First-principles data

Formula	System	Theory	Remark	Result
amorphous InGaZnO4 cooled from the melt at 270 K/ps	O atom (neighbours In at 2.05 Å (which has 5 O), In at 2.08 Å (6 O), In at 2.12 Å (6 O); 3.73 Å from the defect) at an O vacancy (charge 0; the missing O was bonded to 2 In and 1 Ga; nearest metals Ga at 1.1 Å, In at 2.0 Å, In at 3.0 Å, Zn at 3.2 Å and In at 3.6 Å)	r2SCAN meta-GGA	not checked against measurements; a learned potential made the glass; includes a lasting rearrangement of the glass; with the core hole its sign may differ	initial-state O 1s core-level shift (CLS) from the mean O binding energy in the defect-free film -0.50 eV; O 1s BE shift (initial state only, same atom, defective minus pristine) -1.13 eV
amorphous In-Zn oxide (In:Zn = 1:5)	O atom (bonded to 2 In and 2 Zn; 2.71 Å from the defect) at an O vacancy (charge 0; the missing O was bonded to 4 Zn; nearest metals Zn at 1.7 Å, Zn at 1.9 Å, Zn at 2.1 Å, Zn at 2.8 Å and Zn at 2.9 Å)	r2SCAN meta-GGA	not checked against measurements; a learned potential made the glass; it may ionize in a larger cell; with the core hole its sign may differ	initial-state O 1s core-level shift (CLS) from the mean O binding energy in the defect-free film 0.01 eV; O 1s BE shift (initial state only, same atom, defective minus pristine) 0.21 eV
amorphous In-Ga-Zn oxide (In:Ga:Zn = 2:1:2)	O atom (bonded to 2 In and 1 Ga; to 2 In, 1 Ga and 1 Zn without the defect; 1.70 Å from the defect) at interstitial H (charge +1; as a hydroxyl; nearest metals Ga at 2.3 Å, Ga at 2.5 Å, Zn at 2.7 Å, Ga at 3.3 Å and In at 3.3 Å)	r2SCAN meta-GGA	not checked against measurements; a learned potential made the glass; includes a lasting rearrangement of the glass; without the cell's charged background, about 0.2 eV higher per unit of positive charge; with the core hole its sign may differ	initial-state O 1s core-level shift (CLS) from the mean O binding energy in the defect-free film -0.04 eV; O 1s BE shift (initial state only, same atom, defective minus pristine) 0.36 eV
amorphous 5:1:6 indium-gallium-zinc oxide	O atom (bonded to 2 In and 2 Zn; 3.21 Å from the defect) at an O vacancy holding one H (charge +1; as H on metal; the missing O was bonded to 2 In and 2 Zn; nearest metals Zn at 2.0 Å, In at 2.3 Å, Zn at 2.4 Å, In at 2.5 Å and Zn at 2.9 Å)	r2SCAN meta-GGA	not checked against measurements; a learned potential made the glass; without the cell's charged background, about 0.2 eV higher per unit of positive charge; with the core hole its sign may differ	initial-state O 1s core-level shift (CLS) from the mean O binding energy in the defect-free film -0.13 eV; O 1s BE shift (initial state only, same atom, defective minus pristine) 0.12 eV
amorphous 4:2:3 indium-gallium-zinc oxide	O atom (bonded to 2 In and 1 Ga; 3.00 Å from the defect) at interstitial H (charge +1; as a hydroxyl; nearest metals Zn at 2.5 Å, In at 2.6 Å, In at 2.9 Å, In at 3.1 Å and Ga at 3.2 Å)	r2SCAN meta-GGA	not checked against measurements; a learned potential made the glass; without the cell's charged background, about 0.2 eV higher per unit of positive charge; with the core hole its sign may differ	initial-state O 1s core-level shift (CLS) from the mean O binding energy in the defect-free film 0.14 eV; O 1s BE shift (initial state only, same atom, defective minus pristine) 0.08 eV
amorphous In-Zn-O with In:Zn = 1:1	O atom (bonded to 3 In and 1 Zn; 3.91 Å from the defect) at an O vacancy (charge +2; the missing O was bonded to 1 In and 3 Zn; nearest metals Zn at 2.3 Å, Zn at 2.3 Å, Zn at 2.5 Å, In at 2.5 Å and Zn at 3.0 Å)	r2SCAN meta-GGA	not checked against measurements; a learned potential made the glass; without the cell's charged background, about 0.2 eV higher per unit of positive charge; with the core hole its sign may differ	initial-state O 1s core-level shift (CLS) from the mean O binding energy in the defect-free film -0.43 eV; O 1s BE shift (initial state only, same atom, defective minus pristine) 0.03 eV
amorphous 3:1:2 indium-gallium-zinc oxide	O atom (neighbours Zn at 2.02 Å (which has 4 O), Ga at 2.10 Å (5 O), In at 2.22 Å (6 O), In at 2.24 Å (6 O)), defect-free, quenched sample 2	r2SCAN meta-GGA	not checked against measurements; a learned potential made the glass	initial-state O 1s core-level shift (CLS) from the mean O binding energy in the defect-free film -0.02 eV
amorphous 1:1:4 indium-gallium-zinc oxide	O atom (bonded to 1 In and 3 Zn; 2.93 Å from the defect) at an O vacancy (charge 0; the missing O was bonded to 2 In and 2 Zn; nearest metals In at 1.8 Å, In at 2.2 Å, Zn at 2.4 Å, Zn at 3.0 Å and Zn at 3.4 Å)	r2SCAN meta-GGA	not checked against measurements; a learned potential made the glass; it may ionize in a larger cell; with the core hole its sign may differ	initial-state O 1s core-level shift (CLS) from the mean O binding energy in the defect-free film 0.14 eV; O 1s BE shift (initial state only, same atom, defective minus pristine) 0.17 eV